1. monoclinic HfO2, defect pair of Mg replacing Hf and an O monovacancy, on the O site with 4 Hf neighbours at a mean 2.20 Å, net spin 1 μB at charge -1 and 0 μB at charge -2, in a metastable form at charge -1: DD-r²SCAN (remark: such values missed their lab check) 0 K emission peak width (FWHM) for capture of a CBM electron by the -1 charge state 0.48 eV
2. 4H-SiC, defect pair of Mg replacing Si and Mg replacing Si, on the hexagonal site of Si and the quasi-cubic site of Si, net spin 5 μB at charge +1 and 4 μB at charge 0, in a metastable form at charge 0: HISS (remark: the spin is unsure; such values missed their lab check) 0 K emission peak width (FWHM) for capture of a CBM electron by the +1 charge state 0.41 eV
3. magnesium oxide (MgO), Hg replacing Mg, net spin 1 μB at charge +1 and 0 μB at charge 0: HISS (remark: such values missed their lab check) 0 K emission peak width (FWHM) for capture of a CBM electron by the +1 charge state 0.74 eV
4. hexagonal La2O3 (space group P-3m1), C on O's site, net spin 1 μB at charge +3 and 2 μB at charge +2, in a metastable form at charge +3: DFT-HSE06 (remark: one charge is never the lowest (negative U); the host also self-traps holes; such values missed their lab check) PL FWHM (0 K, hole capture, initial charge +2) 0.48 eV
5. α-Al2O3 (space group R-3c, no. 167), interstitial Cu, net spin 1 μB at charge +2 and 0 μB at charge +1: DFT-HSE06 (remark: such values missed their lab check) 0 K emission peak width (FWHM) for capture of a CBM electron by the +2 charge state 0.82 eV, PL FWHM (0 K, hole capture, initial charge +1) 0.76 eV
6. aluminum nitride (AlN), defect pair of Ca replacing Al and interstitial H, net spin 1 μB at charge -1 and 0 μB at charge -2: DD-r²SCAN (remark: one charge is never the lowest (negative U); the pair isn't bound at some charges; such values missed their lab check) 0 K emission peak width (FWHM) for capture of a CBM electron by the -1 charge state 0.76 eV, PL FWHM (0 K, hole capture, initial charge -2) 0.62 eV
7. gallium arsenide (GaAs), Cu replacing Ga, net spin 2 μB at charge 0 and 1 μB at charge -1: DD-r²SCAN (remark: such values missed their lab check) 0 K emission peak width (FWHM) for capture of a CBM electron by the 0 charge state 0.09 eV, PL FWHM (0 K, hole capture, initial charge -1) 0.08 eV
8. gallium phosphide (GaP), Cu replacing Ga, net spin 2 μB at charge 0 and 1 μB at charge -1: DFT-r2SCAN (remark: such values missed their lab check) 0 K emission peak width (FWHM) for capture of a CBM electron by the 0 charge state 0.11 eV, PL FWHM (0 K, hole capture, initial charge -1) 0.10 eV